compound	system	functional	remark	thermodynamic charge-state transition energy (0/-1) measured from the valence band top of 4H-SiC [eV]
threefold-coordinated C atom with one dangling bond and three Si neighbours, near the interface between SiO2 and the polar (0001) and (000-1) faces of 4H-SiC (model no. 2)	interface 2 (SiO2 on the carbon face, (000-1), of 4H-SiC), 0.9 Å into the 4H-SiC	r²SCAN	one site in one model; the same calculation in HSE06 failed its lab check	1.38